DFT results

amorphous phase of In-Ga-Zn-O with 3:1:1 cation stoichiometry, O atom (bonded to 3 In and 1 Zn; 3.91 Å from the defect) at interstitial H (charge -1; as H on metal; nearest metals In at 1.9 Å, In at 1.9 Å, Ga at 2.7 Å, Zn at 3.0 Å and Zn at 3.0 Å) by r²SCAN (remark: such values missed their lab check; a learned potential made the glass; usually not the lowest form at this charge; includes a lasting rearrangement of the glass) => ¹⁷O quadrupole coupling C_Q (eQV_zz/h) 2.47 MHz, EFG asymmetry parameter η 0.57
amorphous Ga2O3, O atom (bonded to 3 Ga; 2.61 Å from the defect) at an O vacancy holding one H (charge -1; as H on metal; the missing O was bonded to 3 Ga; nearest metals Ga at 1.3 Å, Ga at 1.6 Å, Ga at 2.6 Å, Ga at 3.5 Å and Ga at 3.5 Å) by r²SCAN (remark: such values missed their lab check; a learned potential made the glass; metals trap two of the electrons, and in HSE06 such forms are almost never as stable as charge +1) => ¹⁷O quadrupole coupling C_Q (eQV_zz/h) 6.40 MHz, EFG asymmetry parameter η 0.39
amorphous InGaZnO4 of low density (5.24 g/cm³), O atom (bonded to 2 In and 1 Zn at 1.91 to 2.09 Å), defect-free, quenched sample 5 by r2SCAN with semicore states (remark: such values missed their lab check; a learned potential made the glass) => ¹⁷O quadrupole coupling C_Q (eQV_zz/h) 3.21 MHz
amorphous In-Zn oxide (In:Zn = 1:3), O atom (bonded to 1 In and 3 Zn at 1.96 to 2.10 Å), defect-free, quenched sample 2 by HSE06 on r2SCAN geometries (remark: such values missed their lab check; a learned potential made the glass) => ¹⁷O quadrupole coupling C_Q (eQV_zz/h) 3.60 MHz
amorphous In-Ga-Zn oxide (In:Ga:Zn = 1:3:6), O atom (bonded to 1 In, 1 Ga and 2 Zn; 2.81 Å from the defect) at an O vacancy (charge +2; the missing O was bonded to 1 In and 3 Zn; nearest metals Zn at 2.2 Å, In at 2.4 Å, Zn at 2.8 Å, Ga at 3.0 Å and Zn at 3.0 Å) by LAK on r2SCAN geometries (remark: such values missed their lab check; a learned potential made the glass) => ¹⁷O quadrupole coupling C_Q (eQV_zz/h) -2.79 MHz
indium gallium oxide (amorphous, 1 In per 5 Ga), O atom (bonded to 3 Ga; 3.57 Å from the defect) at interstitial H (charge -1; as a hydroxyl; nearest metals Ga at 2.6 Å, Ga at 2.6 Å, Ga at 2.7 Å, Ga at 2.8 Å and Ga at 2.8 Å) by HSE06 on r2SCAN geometries (remark: such values missed their lab check; a learned potential made the glass; metals trap two of the electrons, and in HSE06 such forms are almost never as stable as charge +1; includes a lasting rearrangement of the glass) => ¹⁷O quadrupole coupling C_Q (eQV_zz/h) 6.17 MHz
gallium zinc oxide (amorphous, 1 Ga per 2 Zn), O atom (bonded to 4 Zn; 3.74 Å from the defect) at an O vacancy holding one H (charge +1; as H on metal; the missing O was bonded to 2 Ga and 1 Zn; nearest metals Ga at 1.7 Å, Zn at 2.9 Å, Ga at 3.0 Å, Zn at 3.4 Å and Zn at 3.4 Å) by r²SCAN (remark: such values missed their lab check; a learned potential made the glass) => ¹⁷O quadrupole coupling C_Q (eQV_zz/h) 4.41 MHz, EFG asymmetry parameter η 0.13
amorphous phase of In-Ga-Zn-O with 3:1:2 cation stoichiometry, O atom (bonded to 2 In and 2 Zn at 1.93 to 2.32 Å), pristine structure from quench run 5 by r2SCAN with semicore states (remark: such values missed their lab check; a learned potential made the glass; the sign means little, as η is near 1) => ¹⁷O quadrupole coupling C_Q (eQV_zz/h) 2.62 MHz
amorphous In-Ga-Zn oxide (In:Ga:Zn = 4:2:3), O atom (bonded to 1 In and 2 Ga; 3.28 Å from the defect) at interstitial H (charge -1; as a hydroxyl; nearest metals Zn at 2.5 Å, Zn at 2.5 Å, In at 2.6 Å, In at 2.9 Å and In at 3.0 Å) by LAK on r2SCAN geometries (remark: such values missed their lab check; a learned potential made the glass; it may ionize in a larger cell; metals trap two of the electrons, and in HSE06 such forms are almost never as stable as charge +1) => ¹⁷O quadrupole coupling C_Q (eQV_zz/h) 4.58 MHz
amorphous In-Zn oxide (In:Zn = 1:2), O atom (bonded to 3 In and 1 Zn; 2.60 Å from the defect) at an O vacancy holding one H (charge -1; as H on metal; the missing O was bonded to 4 In; nearest metals In at 1.9 Å, In at 2.2 Å, In at 2.3 Å, In at 2.7 Å and Zn at 2.9 Å) by LAK on r2SCAN geometries (remark: such values missed their lab check; a learned potential made the glass; it may ionize in a larger cell; metals trap two of the electrons, and in HSE06 such forms are almost never as stable as charge +1) => ¹⁷O quadrupole coupling C_Q (eQV_zz/h) 2.03 MHz
amorphous phase of In-Ga-Zn-O with 2:2:1 cation stoichiometry, O atom (bonded to 2 In, 1 Ga and 1 Zn at 1.92 to 2.26 Å), pristine structure from quench run 7 by HSE06 on r2SCAN geometries (remark: such values missed their lab check; a learned potential made the glass) => ¹⁷O quadrupole coupling C_Q (eQV_zz/h) 1.89 MHz
amorphous phase of In-Ga-Zn-O with 2:1:3 cation stoichiometry, O atom (bonded to 2 In and 1 Zn at 1.96 to 2.21 Å), pristine structure from quench run 1 by HSE06 on r2SCAN geometries (remark: such values missed their lab check; a learned potential made the glass) => ¹⁷O quadrupole coupling C_Q (eQV_zz/h) 5.26 MHz
amorphous phase of In-Ga-Zn-O with 10:1:1 cation stoichiometry, O atom (bonded to 3 In at 2.04 to 2.23 Å), pristine structure from quench run 3 by LAK on r2SCAN geometries (remark: such values missed their lab check; a learned potential made the glass) => ¹⁷O quadrupole coupling C_Q (eQV_zz/h) -3.05 MHz
indium gallium oxide (amorphous, 3 In per 1 Ga), O atom (bonded to 2 In and 1 Ga; to 3 In and 1 Ga without the defect; 2.86 Å from the defect) at interstitial H (charge -1; as H on metal; nearest metals In at 1.8 Å, In at 1.9 Å, Ga at 2.8 Å, Ga at 3.2 Å and In at 3.5 Å) by r²SCAN (remark: such values missed their lab check; a learned potential made the glass; usually not the lowest form at this charge) => ¹⁷O quadrupole coupling C_Q (eQV_zz/h) 3.94 MHz, EFG asymmetry parameter η 0.27
indium zinc oxide (amorphous, 1 In per 5 Zn), O atom (bonded to 1 In and 3 Zn at 1.92 to 2.25 Å) (the higher in coupling of 2 such), pristine structure from quench run 1 by r²SCAN (remark: such values missed their lab check; a learned potential made the glass) => ¹⁷O quadrupole coupling C_Q (eQV_zz/h) -1.60 MHz, EFG asymmetry parameter η 0.27
amorphous In-Zn oxide (In:Zn = 5:1), O atom (bonded to 4 In; 3.23 Å from the defect) at interstitial H (charge +1; as a hydroxyl; nearest metals In at 2.4 Å, Zn at 2.5 Å, In at 2.6 Å, Zn at 2.9 Å and In at 3.2 Å) by HSE06 on r2SCAN geometries (remark: such values missed their lab check; a learned potential made the glass) => ¹⁷O quadrupole coupling C_Q (eQV_zz/h) 1.35 MHz
amorphous In-Ga-Zn oxide (In:Ga:Zn = 5:1:6), O atom (bonded to 2 In, 1 Ga and 1 Zn at 1.89 to 2.28 Å), defect-free, quenched sample 3 by r²SCAN (remark: such values missed their lab check; a learned potential made the glass) => ¹⁷O quadrupole coupling C_Q (eQV_zz/h) 3.09 MHz, EFG asymmetry parameter η 0.48
amorphous phase of In-Ga-Zn-O with 2:1:2 cation stoichiometry, O atom (bonded to 1 In and 3 Zn; 2.98 Å from the defect) at an O vacancy (charge 0; the missing O was bonded to 1 In, 1 Ga and 1 Zn; nearest metals Ga at 1.6 Å, Zn at 1.6 Å, In at 2.0 Å, In at 3.5 Å and Ga at 3.6 Å) by r²SCAN (remark: such values missed their lab check; a learned potential made the glass; the sign means little, as η is near 1) => ¹⁷O quadrupole coupling C_Q (eQV_zz/h) -3.59 MHz, EFG asymmetry parameter η 0.93
amorphous In-Ga-Zn oxide (In:Ga:Zn = 2:1:1), O atom (bonded to 2 In and 2 Zn; 3.80 Å from the defect) at an O vacancy (charge +2; the missing O was bonded to 2 Ga and 1 Zn; nearest metals Zn at 2.0 Å, Ga at 2.2 Å, Ga at 2.3 Å, Ga at 2.5 Å and Ga at 3.3 Å) by LAK on r2SCAN geometries (remark: such values missed their lab check; a learned potential made the glass) => ¹⁷O quadrupole coupling C_Q (eQV_zz/h) -0.80 MHz
amorphous phase of In-Ga-Zn-O with 1:1:2 cation stoichiometry, O atom (bonded to 1 In, 1 Ga and 2 Zn at 1.89 to 2.29 Å), pristine structure from quench run 1 by r2SCAN with semicore states (remark: such values missed their lab check; a learned potential made the glass) => ¹⁷O quadrupole coupling C_Q (eQV_zz/h) 4.40 MHz
amorphous phase of In-Ga-Zn-O with 5:1:3 cation stoichiometry, O atom (bonded to 4 In at 2.08 to 2.31 Å) (the lower in coupling of 2 such), pristine structure from quench run 3 by LAK on r2SCAN geometries (remark: such values missed their lab check; a learned potential made the glass; the sign means little, as η is near 1) => ¹⁷O quadrupole coupling C_Q (eQV_zz/h) 2.41 MHz
amorphous phase of In-Ga-Zn-O with 2:3:1 cation stoichiometry, O atom (bonded to 1 Ga and 3 Zn at 1.88 to 2.11 Å), pristine structure from quench run 1 by r2SCAN with semicore states (remark: such values missed their lab check; a learned potential made the glass) => ¹⁷O quadrupole coupling C_Q (eQV_zz/h) -2.14 MHz
amorphous phase of In-Ga-Zn-O with 1:3:2 cation stoichiometry, O atom (bonded to 2 Ga and 1 Zn at 1.81 to 2.05 Å), pristine structure from quench run 2 by r²SCAN (remark: such values missed their lab check; a learned potential made the glass; the sign means little, as η is near 1) => ¹⁷O quadrupole coupling C_Q (eQV_zz/h) 4.28 MHz, EFG asymmetry parameter η 0.94
amorphous In-Ga oxide (In:Ga = 1:1), O atom (bonded to 1 In and 2 Ga at 1.84 to 2.17 Å), defect-free, quenched sample 3 by r2SCAN with semicore states (remark: such values missed their lab check; a learned potential made the glass) => ¹⁷O quadrupole coupling C_Q (eQV_zz/h) 4.37 MHz
amorphous In-Zn oxide (In:Zn = 1:1), O atom (bonded to 3 In and 1 Zn; 3.25 Å from the defect) at an O vacancy holding one H (charge +1; as H on metal; the missing O was bonded to 1 In and 3 Zn; nearest metals Zn at 1.7 Å, In at 2.2 Å, Zn at 2.4 Å, Zn at 2.5 Å and In at 3.3 Å) by LAK on r2SCAN geometries (remark: such values missed their lab check; a learned potential made the glass) => ¹⁷O quadrupole coupling C_Q (eQV_zz/h) -1.76 MHz
gallium zinc oxide (amorphous, 2 Ga per 1 Zn), O atom (bonded to 2 Ga and 1 Zn; 3.99 Å from the defect) at interstitial H (charge -1; as a hydroxyl; nearest metals Ga at 2.4 Å, Ga at 2.4 Å, Ga at 2.5 Å, Ga at 2.5 Å and Ga at 2.6 Å) by LAK on r2SCAN geometries (remark: such values missed their lab check; a learned potential made the glass; metals trap two of the electrons, and in HSE06 such forms are almost never as stable as charge +1) => ¹⁷O quadrupole coupling C_Q (eQV_zz/h) 4.69 MHz